Relaxed structures from a DFT study of interstitial O near the interface of amorphous ZrO2 on amorphous Al2O3

They can include metastable forms and reference structures, such as a clean host or a free molecule. Learned potentials proposed many of the starting structures, and made any amorphous part.

A periodic cell (Al52O159Zr40), relaxed in r2SCAN:
251
Lattice="11 0 0 0 11 0 0 0 23.5601" pbc="T T T"
O 0.693 4.497 0.136
Al 3.27 7.123 0.087
Zr 0.011 6.547 0.161
Zr 4.615 2.243 0.421
Zr 1.102 9.454 0.375
O 9.593 3.085 0.514
O 7.064 7.235 0.511
O 2.303 0.139 0.564
O 3.713 5.399 0.554
Zr 8.114 1.778 0.818
Zr 4.472 9.971 1.042
O 10.083 8.275 1.05
Zr 8.025 8.895 1.07
O 1.648 7.542 1.274
O 4.368 7.761 1.417
O 8.582 10.921 1.414
O 7.431 4.975 1.595
O 0.838 1.93 1.652
O 6.3 9.798 1.765
Zr 5.351 5.781 1.872
O 4.329 1.062 1.988
O 4.996 3.658 1.994
O 10.218 5.851 2.112
Zr 10.997 3.791 2.155
O 0.759 9.803 2.383
O 6.951 1.604 2.586
O 3.33 9.86 2.715
Zr 2.078 0.588 2.753
O 1.613 4.292 3.079
Zr 10.655 8.036 3.052
O 8.495 8.929 3.119
Zr 2.982 7.921 3.266
Zr 8.289 5.337 3.403
O 3.944 6.135 3.376
O 6.645 6.699 3.374
Zr 7.419 10.772 3.444
Zr 5.181 2.379 3.587
O 9.491 3.588 3.567
O 1.265 7.037 3.91
O 3.304 1.572 4.117
O 9.068 0.721 4.193
O 6.944 3.914 4.208
O 0.966 0.756 4.44
O 9.406 6.951 4.391
O 6.052 9.577 4.465
Zr 2.659 4.992 4.603
O 4.404 3.909 4.684
Zr 7.464 7.945 4.878
Zr 8.369 2.494 5.021
O 10.922 8.953 4.95
O 6.485 1.439 5.155
O 3.436 8.387 5.18
Zr 10.413 10.821 5.517
O 1.832 3.408 5.681
O 7.554 5.971 5.678
O 8.487 9.652 5.651
Zr 2.326 1.411 5.956
Zr 5.833 4.775 5.958
Zr 10.915 7.142 6.064
O 1.617 5.927 6.165
Zr 4.781 9.485 6.155
O 10.043 1.955 6.27
O 10.219 5.148 6.282
O 4.126 0.458 6.353
O 4.17 5.924 6.438
O 7.72 3.458 6.705
O 6.507 8.318 6.662
O 1.285 10.861 6.739
O 4.902 3.296 7.169
Zr 0.763 4.156 7.245
Zr 5.818 1.478 7.415
O 1.129 8.117 7.425
Zr 8.511 5.24 7.532
O 7.821 0.823 7.639
O 9.426 7.291 7.642
Zr 7.821 9.716 7.579
O 9.937 10.465 7.579
Zr 2.908 6.951 7.656
O 1.555 2.299 7.939
O 6.448 5.361 7.933
O 5.835 10.401 7.878
O 3.799 8.779 7.983
Zr 9.595 1.616 8.257
O 10.034 3.74 8.438
Zr 0.771 9.879 8.443
O 1.485 5.562 8.551
O 4.149 1.172 9.018
Zr 5.125 4.291 9.002
O 6.316 2.535 9.166
O 4.116 6.141 9.413
O 0.014 0.729 9.542
O 8.425 9.232 9.466
O 3.202 3.759 9.601
O 8.614 5.583 9.569
Zr 4.373 10.121 9.554
O 2.252 10.499 9.684
Zr 2.28 1.818 9.772
Zr 9.521 7.434 9.9
O 8.958 2.17 10.136
O 0.099 8.727 10.056
O 5.799 8.544 10.191
O 2.312 7.447 10.348
O 6.091 0.003 10.458
Zr 2.139 5.365 10.468
O 0.889 3.694 10.642
Zr 9.62 4.053 10.626
Zr 5.702 1.886 10.978
O 5.626 4.079 11.021
O 10.695 6.047 11.09
Zr 4.481 7.318 11.095
Zr 7.355 9.601 11.186
O 3.691 9.188 11.446
O 3.805 0.729 11.512
Zr 10.219 0.855 11.475
O 3.718 2.228 11.506
O 8.514 7.835 11.604
Zr 1.578 8.958 11.612
O 1.344 1.432 11.765
O 8.268 0.321 11.948
O 8.257 4.458 12.132
O 3.272 5.904 12.197
O 6.195 6.581 12.198
O 10.213 2.738 12.274
Al 6.532 4.845 12.257
O 10.953 10.104 12.315
Al 0.918 3.181 12.378
O 6.452 2.063 12.876
Al 10.796 6.276 12.87
Al 2.705 1.181 13
O 1.149 7.464 13.03
Al 7.58 7.347 13.121
O 0.713 4.791 13.219
O 6.991 9.101 13.166
Al 8.111 1.329 13.507
O 2.095 10.435 13.457
O 2.182 2.869 13.605
O 9.129 6.303 13.686
Al 2.774 6.564 13.81
O 9.823 0.745 13.871
O 4.173 0.706 13.987
O 6.625 4.622 14.02
Al 8.411 4.551 14.13
O 3.569 8.177 14.121
Al 0.304 10.655 14.09
Al 5.62 1.562 14.392
O 8.637 2.817 14.442
Al 3.568 9.997 14.482
O 7.017 0.476 14.708
O 4.395 5.869 14.663
Al 6.852 9.707 14.833
Al 1.522 4.064 14.869
O 6.785 7.303 14.902
O 0.847 1.163 15.115
Al 10.215 2.111 15.097
Al 4.921 7.538 15.182
Al 5.426 4.633 15.303
O 1.962 5.811 15.26
O 5.185 9.487 15.43
O 10.783 9.615 15.411
O 10.818 3.82 15.492
O 5.245 2.85 15.556
O 8.205 9.178 15.839
O 8.414 5.193 15.964
O 2.997 10.698 16.014
Al 8.188 7.309 16.094
O 2.379 3.159 16.195
Al 2.184 1.289 16.254
O 9.961 7.069 16.397
O 9.611 1.212 16.504
Al 10.222 5.173 16.61
Al 9.306 10.409 16.552
Al 0.04 8.44 16.703
O 4.319 7.372 16.849
Al 2.243 6.232 17
O 5.845 4.898 17.067
Al 4.324 10.286 17.204
Al 5.481 2.41 17.32
O 1.613 7.904 17.349
O 5.245 0.742 17.4
O 7.224 2.838 17.545
Al 7.629 4.644 17.506
O 0.695 5.487 17.54
O 7.345 7.157 17.681
Al 8.486 1.646 17.757
O 10.33 9.686 17.828
O 8.003 10.965 17.82
O 2.46 1.515 17.962
Al 2.514 3.361 17.978
Al 5.604 7.622 18.006
O 9.554 4.352 18.105
O 3.173 5.167 18.085
O 5.54 9.348 18.213
O 2.974 10.049 18.439
O 4.384 3.153 18.591
Al 4.886 4.973 18.638
Al 2.117 8.636 18.889
Al 6.902 10.205 18.921
O 1.133 3.529 19.14
Al 0.119 5.037 19.219
O 7.587 5.1 19.249
O 9.106 2.043 19.33
O 5.294 6.58 19.367
Al 10.668 10.361 19.434
Al 2.656 0.485 19.476
Al 7.992 6.931 19.459
O 9.725 6.817 19.652
O 7.662 8.814 19.717
O 0.827 0.615 19.763
Al 8.783 3.822 19.776
O 0.659 8.966 19.846
O 1.109 6.22 20.168
O 3.031 7.901 20.175
O 6.672 0.407 20.277
Al 0.958 2.294 20.394
O 2.713 1.989 20.488
O 5.317 4.423 20.455
Al 3.946 3.2 20.583
Al 10.988 7.529 20.601
O 9.417 10.769 20.578
Al 8.232 1.266 20.721
O 10.223 4.227 20.739
O 3.719 10.623 20.789
Al 2.673 6.295 21.009
O 7.803 3.03 21.057
Al 5.688 6.068 21.185
O 7.25 6.924 21.188
O 2.956 4.514 21.349
Al 7.225 8.662 21.422
Al 3.94 8.862 21.393
Al 5.252 0.27 21.453
O 5.036 2.209 21.598
O 5.642 9.344 21.703
Al 6.346 3.452 21.848
O 4.3 6.94 21.949
O 0.405 2.397 22.098
O 0.032 8.052 22.301
Al 9.491 10.611 22.33
O 8.425 0.994 22.492
Al 10.306 3.842 22.549
O 6.335 5.056 22.61
O 8.375 9.271 22.606
O 1.925 6.342 22.661
O 9.379 5.491 22.943
O 3.086 8.912 23.047
Al 2.459 4.536 23.117
O 0.03 10.944 23.073
O 5.098 0.342 23.233
O 2.73 2.764 23.435
Al 1.241 1.519 23.482
O 6.561 2.694 23.505
Al 7.713 5.693 23.518

A periodic cell (Al52O159Zr40, charge +1, net moment 1 μB), relaxed in r2SCAN:
251
Lattice="11 0 0 0 11 0 0 0 23.5601" pbc="T T T"
O 0.701 4.494 0.133
Zr 0.019 6.545 0.146
Al 3.281 7.12 0.065
Zr 4.617 2.239 0.407
Zr 1.115 9.449 0.369
O 9.607 3.079 0.506
O 3.722 5.394 0.541
O 7.074 7.231 0.511
O 2.314 0.135 0.575
Zr 8.125 1.779 0.805
O 10.106 8.274 1.046
Zr 4.485 9.968 1.029
Zr 8.042 8.884 1.06
O 1.669 7.534 1.262
O 4.377 7.76 1.399
O 8.593 10.923 1.435
O 7.445 4.964 1.568
O 0.846 1.916 1.662
O 6.318 9.796 1.741
Zr 5.355 5.775 1.85
O 4.351 1.062 1.987
O 5.009 3.657 1.984
Zr 0.009 3.782 2.142
O 10.215 5.847 2.108
O 0.788 9.779 2.397
O 6.982 1.616 2.597
O 3.361 9.86 2.72
Zr 2.096 0.579 2.761
Zr 10.665 8.026 3.05
O 1.625 4.288 3.064
O 8.517 8.916 3.111
Zr 2.976 7.911 3.216
Zr 8.303 5.328 3.359
O 3.947 6.13 3.352
O 6.665 6.682 3.369
Zr 7.456 10.772 3.407
Zr 5.186 2.382 3.568
O 9.504 3.58 3.562
O 1.272 7.019 3.886
O 3.293 1.611 4.104
O 9.086 0.709 4.223
O 6.963 3.92 4.207
O 9.403 6.941 4.399
O 6.085 9.566 4.428
O 1.006 0.725 4.487
Zr 2.654 5.003 4.584
O 4.412 3.915 4.668
Zr 7.475 7.933 4.866
Zr 8.377 2.495 5.013
O 10.945 8.949 4.96
O 6.494 1.452 5.162
O 3.438 8.355 5.151
Zr 10.44 10.813 5.532
O 1.827 3.42 5.674
O 7.513 5.984 5.732
O 8.521 9.623 5.659
Zr 2.363 1.43 5.976
Zr 5.83 4.747 5.953
Zr 10.868 7.159 6.082
Zr 4.791 9.468 6.068
O 4.181 0.432 6.244
O 1.579 5.938 6.157
O 10.055 1.971 6.277
O 10.175 5.177 6.308
O 4.151 5.9 6.407
O 6.501 8.334 6.649
O 7.673 3.443 6.709
O 1.343 10.883 6.82
O 4.834 3.245 7.152
Zr 0.736 4.158 7.228
Zr 5.823 1.456 7.348
Zr 8.464 5.237 7.543
O 1.098 8.106 7.457
O 7.839 0.807 7.633
Zr 2.894 6.93 7.588
Zr 7.843 9.698 7.569
O 9.972 10.441 7.599
O 9.356 7.346 7.654
O 1.518 2.356 7.945
O 3.77 8.77 7.904
O 5.832 10.4 7.877
O 6.391 5.281 7.981
Zr 9.621 1.607 8.25
O 9.991 3.752 8.429
Zr 0.805 9.87 8.48
O 1.533 5.549 8.559
O 3.941 1.046 8.819
Zr 5.059 4.175 8.994
O 6.166 2.422 9.201
O 4.075 6.063 9.38
Zr 4.35 10.116 9.388
O 8.36 9.306 9.514
O 0.052 0.731 9.556
O 8.581 5.608 9.57
Zr 2.236 1.792 9.795
O 3.167 3.684 9.81
Zr 9.456 7.47 9.897
O 2.271 10.396 9.892
O 8.958 2.165 10.116
O 0.071 8.723 10.078
O 5.705 8.542 10.202
O 2.445 7.574 10.422
Zr 2.061 5.388 10.499
O 0.795 3.747 10.636
Zr 9.59 4.072 10.609
O 5.84 10.991 10.597
Zr 4.547 7.143 11.009
Zr 5.645 1.911 11.127
O 5.585 4.082 11.052
O 10.684 6.093 11.067
Zr 7.268 9.644 11.226
Zr 10.148 0.899 11.48
O 3.725 1.583 11.465
O 8.435 7.835 11.57
Zr 1.438 8.995 11.68
O 3.716 9.208 11.671
O 1.274 1.47 11.768
O 8.156 0.401 11.936
O 8.243 4.464 12.13
O 3.252 5.917 12.199
O 6.192 6.573 12.204
O 10.16 2.768 12.274
Al 6.529 4.828 12.286
O 10.846 10.114 12.327
Al 0.866 3.214 12.367
O 4.553 9.657 12.615
Al 2.713 1.286 12.934
Al 10.755 6.289 12.861
O 6.42 2.138 12.979
O 1.091 7.48 13.031
Al 7.586 7.352 13.141
O 0.677 4.819 13.198
O 7.137 9.119 13.213
O 2.071 10.475 13.354
Al 8.069 1.365 13.545
O 2.205 2.951 13.531
O 9.108 6.319 13.677
Al 2.769 6.552 13.832
O 9.792 0.779 13.851
O 4.127 0.789 13.967
O 6.633 4.669 14.044
Al 0.284 10.705 14.082
Al 8.409 4.573 14.161
O 3.45 8.159 14.235
Al 3.569 10.012 14.384
Al 5.585 1.571 14.483
O 8.621 2.841 14.473
O 6.995 0.48 14.727
O 4.393 5.892 14.665
Al 1.52 4.069 14.858
O 6.773 7.331 14.919
Al 6.87 9.705 14.865
O 0.85 1.208 15.059
Al 10.204 2.138 15.096
Al 4.89 7.565 15.21
Al 5.434 4.675 15.325
O 1.95 5.798 15.258
O 5.176 9.492 15.386
O 10.785 9.654 15.4
O 10.813 3.842 15.475
O 5.232 2.909 15.577
O 8.21 9.188 15.884
O 2.977 10.686 15.942
O 8.417 5.218 15.974
Al 8.19 7.324 16.114
Al 2.195 1.284 16.214
O 2.374 3.153 16.167
O 9.972 7.085 16.377
O 9.623 1.227 16.503
Al 10.223 5.191 16.61
Al 9.313 10.426 16.569
Al 0.052 8.459 16.681
O 4.333 7.394 16.88
Al 2.232 6.232 16.999
O 5.86 4.931 17.083
Al 4.324 10.279 17.135
O 5.223 0.763 17.232
Al 5.483 2.426 17.319
O 1.616 7.906 17.333
Al 7.638 4.66 17.523
O 0.693 5.489 17.541
O 7.226 2.851 17.554
O 7.361 7.16 17.701
Al 8.501 1.67 17.76
O 10.345 9.691 17.823
O 8.017 10.989 17.832
O 2.465 1.508 17.928
Al 2.517 3.352 17.956
Al 5.623 7.647 18.025
O 9.552 4.355 18.1
O 3.178 5.162 18.063
O 5.568 9.386 18.178
O 2.994 10.051 18.398
O 4.387 3.151 18.586
Al 4.886 4.988 18.636
Al 2.139 8.64 18.866
Al 6.931 10.201 18.927
O 1.141 3.523 19.126
Al 0.132 5.032 19.219
O 9.12 2.052 19.336
O 7.601 5.106 19.27
Al 2.665 0.483 19.446
O 5.305 6.592 19.377
Al 10.686 10.36 19.427
Al 8.006 6.929 19.476
O 0.841 0.615 19.748
O 9.737 6.826 19.658
O 7.662 8.806 19.728
Al 8.795 3.827 19.784
O 0.684 8.97 19.834
O 1.123 6.22 20.156
O 3.045 7.901 20.158
O 6.679 0.413 20.268
Al 0.972 2.29 20.385
O 5.324 4.424 20.443
O 2.727 1.984 20.464
Al 3.954 3.199 20.567
Al 0.01 7.535 20.591
O 9.428 10.766 20.568
Al 8.244 1.267 20.719
O 10.242 4.23 20.735
O 3.729 10.619 20.762
Al 2.684 6.294 20.996
O 7.82 3.031 21.07
Al 5.693 6.067 21.181
O 7.261 6.92 21.21
O 2.964 4.51 21.338
Al 5.254 0.272 21.44
Al 7.227 8.659 21.434
Al 3.945 8.865 21.379
O 5.041 2.211 21.59
O 5.646 9.347 21.706
Al 6.351 3.45 21.841
O 4.304 6.941 21.943
O 0.417 2.391 22.092
O 0.048 8.057 22.295
Al 9.509 10.604 22.317
O 8.437 0.982 22.491
Al 10.32 3.836 22.54
O 6.328 5.051 22.61
O 1.93 6.337 22.649
O 8.39 9.268 22.605
O 9.391 5.489 22.934
O 3.089 8.915 23.035
Al 2.466 4.532 23.105
O 0.041 10.942 23.076
O 5.09 0.342 23.22
O 2.732 2.759 23.432
Al 1.247 1.513 23.483
O 6.566 2.685 23.5
Al 7.719 5.697 23.489

A periodic cell (Al52O159Zr40, charge +2), relaxed in r2SCAN:
251
Lattice="11 0 0 0 11 0 0 0 23.5601" pbc="T T T"
O 0.707 4.492 0.133
Al 3.275 7.122 0.076
Zr 0.021 6.542 0.152
Zr 4.612 2.229 0.41
Zr 1.114 9.448 0.375
O 9.608 3.077 0.51
O 3.727 5.396 0.538
O 7.081 7.23 0.498
O 2.313 0.131 0.582
Zr 8.127 1.776 0.815
O 10.11 8.274 1.048
Zr 4.48 9.968 1.041
Zr 8.043 8.882 1.063
O 1.681 7.534 1.25
O 4.377 7.764 1.403
O 8.599 10.922 1.431
O 7.44 4.959 1.575
O 0.848 1.918 1.664
O 6.32 9.805 1.735
Zr 5.351 5.772 1.86
O 4.359 1.056 1.988
O 5.002 3.653 1.982
O 10.216 5.848 2.107
Zr 0.006 3.782 2.15
O 0.786 9.777 2.4
O 6.983 1.615 2.601
O 3.356 9.862 2.729
Zr 2.085 0.575 2.767
O 1.624 4.291 3.063
Zr 10.657 8.026 3.058
O 8.51 8.918 3.113
Zr 2.976 7.913 3.227
Zr 8.296 5.327 3.37
O 3.946 6.13 3.358
O 6.663 6.687 3.365
Zr 7.449 10.77 3.416
Zr 5.185 2.382 3.573
O 9.498 3.583 3.568
O 1.271 7.022 3.878
O 3.297 1.595 4.113
O 9.078 0.712 4.223
O 6.95 3.919 4.21
O 9.396 6.941 4.401
O 6.072 9.563 4.429
O 0.993 0.733 4.485
Zr 2.645 5.006 4.588
O 4.4 3.91 4.672
Zr 7.465 7.933 4.869
Zr 8.368 2.496 5.017
O 10.934 8.949 4.964
O 6.484 1.449 5.164
O 3.432 8.35 5.163
Zr 10.428 10.815 5.533
O 1.811 3.421 5.668
O 7.504 5.982 5.726
O 8.505 9.629 5.66
Zr 2.346 1.435 5.978
Zr 5.817 4.748 5.958
Zr 10.853 7.162 6.091
Zr 4.784 9.464 6.078
O 1.566 5.942 6.156
O 4.166 0.437 6.258
O 10.044 1.973 6.28
O 10.162 5.18 6.311
O 4.138 5.897 6.418
O 7.664 3.443 6.714
O 6.49 8.332 6.652
O 1.329 10.886 6.815
O 4.829 3.254 7.164
Zr 0.724 4.159 7.223
Zr 5.812 1.461 7.357
Zr 8.454 5.237 7.545
O 1.086 8.109 7.463
O 7.825 0.808 7.639
Zr 2.882 6.934 7.595
Zr 7.83 9.699 7.576
O 9.957 10.445 7.599
O 9.342 7.351 7.657
O 1.518 2.357 7.943
O 3.761 8.772 7.912
O 5.821 10.402 7.883
O 6.384 5.293 7.98
Zr 9.602 1.612 8.251
O 9.986 3.753 8.433
Zr 0.788 9.876 8.475
O 1.527 5.542 8.555
O 3.943 1.049 8.817
Zr 5.056 4.195 9.003
O 6.157 2.429 9.207
O 4.066 6.073 9.411
Zr 4.337 10.11 9.405
O 8.351 9.316 9.523
O 0.038 0.74 9.554
O 8.574 5.606 9.574
Zr 2.225 1.798 9.791
O 3.166 3.682 9.808
Zr 9.445 7.473 9.898
O 2.259 10.41 9.881
O 8.944 2.173 10.121
O 0.056 8.736 10.078
O 5.707 8.543 10.188
O 2.396 7.562 10.402
Zr 2.069 5.392 10.489
O 0.792 3.755 10.641
Zr 9.585 4.077 10.609
O 5.826 10.993 10.605
Zr 4.537 7.181 11.043
Zr 5.644 1.915 11.129
O 5.582 4.082 11.06
O 10.672 6.099 11.076
Zr 7.25 9.64 11.234
Zr 10.138 0.897 11.475
O 3.72 1.593 11.467
O 8.419 7.828 11.565
O 3.693 9.163 11.65
Zr 1.438 8.998 11.664
O 1.266 1.472 11.765
O 8.149 0.405 11.938
O 8.239 4.473 12.145
O 3.235 5.939 12.212
O 6.182 6.581 12.219
O 10.153 2.767 12.277
Al 6.522 4.837 12.286
O 10.846 10.116 12.326
Al 0.858 3.215 12.365
O 4.575 9.587 12.627
Al 2.704 1.279 12.923
Al 10.749 6.295 12.863
O 6.417 2.136 12.986
O 1.09 7.482 13.044
Al 7.589 7.356 13.141
O 0.665 4.817 13.216
O 7.175 9.124 13.227
O 2.075 10.475 13.347
Al 8.069 1.361 13.546
O 2.198 2.948 13.531
O 9.104 6.327 13.689
Al 2.721 6.575 13.827
O 9.788 0.774 13.859
O 4.119 0.789 13.979
O 6.621 4.666 14.048
Al 8.403 4.571 14.146
Al 0.283 10.7 14.071
O 3.424 8.154 14.288
Al 3.594 9.995 14.326
Al 5.589 1.571 14.482
O 8.62 2.842 14.475
O 6.995 0.481 14.74
O 4.38 5.888 14.677
Al 1.514 4.072 14.849
O 6.767 7.33 14.926
Al 6.884 9.703 14.868
O 0.856 1.206 15.053
Al 10.203 2.134 15.094
Al 4.893 7.559 15.21
Al 5.425 4.665 15.326
O 1.946 5.798 15.264
O 5.185 9.493 15.398
O 10.795 9.657 15.404
O 10.817 3.835 15.49
O 5.225 2.899 15.585
O 8.22 9.18 15.891
O 3.017 10.706 15.923
O 8.42 5.214 15.973
Al 8.197 7.317 16.104
Al 2.205 1.305 16.191
O 2.379 3.164 16.162
O 9.981 7.078 16.376
O 9.637 1.227 16.508
Al 10.225 5.193 16.603
Al 9.325 10.425 16.563
Al 0.053 8.457 16.677
O 4.347 7.394 16.886
Al 2.232 6.233 16.996
O 5.857 4.921 17.085
Al 4.374 10.258 17.1
O 5.22 0.767 17.249
Al 5.49 2.433 17.325
O 1.621 7.906 17.331
Al 7.633 4.655 17.51
O 0.692 5.492 17.546
O 7.233 2.848 17.558
O 7.38 7.147 17.701
Al 8.51 1.665 17.76
O 10.346 9.683 17.824
O 8.02 10.989 17.823
O 2.472 1.511 17.911
Al 2.521 3.364 17.95
Al 5.647 7.64 18.025
O 9.553 4.359 18.107
O 3.178 5.168 18.059
O 5.593 9.38 18.175
O 3.015 10.047 18.365
O 4.381 3.153 18.583
Al 4.882 4.99 18.635
Al 2.147 8.632 18.863
Al 6.957 10.194 18.93
O 1.142 3.531 19.119
Al 0.129 5.059 19.235
O 9.137 2.046 19.334
O 7.628 5.102 19.263
Al 2.663 0.494 19.421
O 5.32 6.586 19.373
Al 10.687 10.358 19.425
Al 8.035 6.937 19.472
O 0.844 0.622 19.718
O 9.771 6.798 19.651
O 7.704 8.805 19.723
Al 8.81 3.81 19.79
O 0.699 8.975 19.833
O 3.067 7.903 20.145
O 1.148 6.232 20.152
O 6.694 0.413 20.257
O 2.721 1.991 20.448
Al 0.956 2.294 20.383
O 5.342 4.422 20.43
Al 3.965 3.199 20.562
Al 0.029 7.538 20.598
O 9.442 10.768 20.575
Al 8.255 1.262 20.723
O 10.257 4.223 20.736
O 3.725 10.623 20.719
Al 2.704 6.296 21
O 7.827 3.026 21.065
Al 5.709 6.062 21.184
O 7.275 6.918 21.19
O 2.982 4.511 21.332
Al 5.265 0.272 21.422
Al 7.242 8.656 21.428
Al 3.956 8.85 21.383
O 5.05 2.201 21.568
O 5.654 9.352 21.652
Al 6.36 3.437 21.846
O 4.316 6.942 21.937
O 0.417 2.385 22.09
O 0.051 8.057 22.296
Al 9.51 10.605 22.328
O 8.437 0.983 22.492
Al 10.326 3.835 22.551
O 6.345 5.044 22.601
O 1.937 6.334 22.642
O 8.39 9.27 22.605
O 9.395 5.484 22.932
O 3.098 8.916 23.025
Al 2.471 4.531 23.105
O 0.046 10.943 23.077
O 5.056 0.326 23.196
O 2.734 2.755 23.42
Al 1.245 1.509 23.488
O 6.559 2.668 23.497
Al 7.726 5.687 23.502
